First-principles data

## Cl1 Lu1 Mo1 O4 in P-1, (001) in-plane biaxial strain of +1%
r2SCAN results
static dielectric constant: 9

## Al4 Ga1 In1 P2 Sb4 in Cm
GAM results
remark: doubtful
static dielectric constant: 15

## Al2 Ga1 O7 P1 in Cm
r²SCAN+D4 results
static dielectric constant: 8

## K2RbIrH6 in Fm-3m
r2SCAN results
static dielectric constant: 8

## potassium yttrium sulfide (KYS2) in R-3m, (11-20)-plane biaxial strain: +2%, cell clamped out of plane
r2SCAN results
static dielectric constant: 12

## cesium rubidium beryllium phosphide (Cs2Rb2BeP2) in R-3m
PBEsol results
remark: doubtful
static dielectric constant: 9

## Be1 Ge1 Li2 Se4 in I-4, at the lattice parameters of Li2BeSiSe4
PBEsol results
static dielectric constant: 9

## strontium titanium tin oxide (Sr4TiSnO8) in C2/m
r2SCAN results
static dielectric constant: 25

## magnesium bismuth oxide (MgBiO3) in R3
r2SCAN results
static dielectric constant: 21

## SrSc2S4 in I422, on the lattice of SrAl2S4
r2SCAN results
static dielectric constant: 11

## hexagonal LiO in P63/mmc, +1.5% shear strain between [0001] and [11-20]
r2SCAN results
static dielectric constant: 9

## potassium lanthanum tin fluoride (KLaSnF6) in P3
r2SCAN results
static dielectric constant: 17